## amorphous InGaZnO4 of low density (5.24 g/cm³), In atom (neighbours O at 2.06, 2.10, 2.18, 2.50 and 2.52 Å; H at 1.79 Å; nearest metal Zn at 3.16 Å; 1.79 Å from the defect) at interstitial H (charge -1; as H on metal; nearest metals In at 1.8 Å, In at 1.9 Å, Zn at 2.6 Å, Ga at 2.8 Å and In at 3.4 Å)
LAK ΔSCF on r2SCAN geometries results
remark: not checked against measurements; a learned potential made the glass; usually not the lowest form at this charge; includes a lasting rearrangement of the glass; without the cell's charged background, about 0.2 eV higher per unit of positive charge
core-level In 3d binding-energy shift (relative to its element's mean in the defect-free film): 0.06 eV